Computed values

Q: What does PBEsol give for CaPbHfTiO6 in Pm?
A: The mean electronic relative permittivity is 5.539 and the long-wavelength refractive index (mean over directions) is 2.354.

Q: What does PBE give for MnP-type NiSi in Pnma?
A: The density of states within about 0.2 eV of the Fermi level is 0.265 states/eV per atom.

Task: estimate the PBE result for an isolated sheet of ordered W0.5Mo0.5O3 in Pmc2_1, No. 26 (thickness 1 layer).
Answer: hole mass (harmonic mean over directions) 1.179 m_e

Q: What does PBEsol give for AgIn in C2/m, No. 12?
A: The calculated band gap is 0.00 eV.

Task: estimate the PBEsol result for the tetragonal C2Sr(110) surface (film thickness 5.8 Å).
Answer: ionization potential 4.64 eV

Task: estimate the r2SCAN result for the Ti_V defect in Na3O4V in I-42m, No. 121 (1 of 4 replaced).
Answer: calculated widest gap near the Fermi level 4.022 eV and calculated gap between filled and empty levels 0.190 eV

Q: What does r2SCAN give for the AlAs2Ga2P(100) surface in I-4m2, No. 119 (film thickness 5.9 Å)?
A: The ionization potential is 5.47 eV.

Q: What does PBE give for the (11-20) surface of ZnSiBi2 in R3m (4.5 Å film)?
A: The surface energy is 0.27 J/m2.